DFT results

Formula; Symmetry; Functional; Atomic volume [Å³/atom]
Sr4Sc2C; I41/amd; PET-MAD-S 1.6 (machine-learned potential); 35.3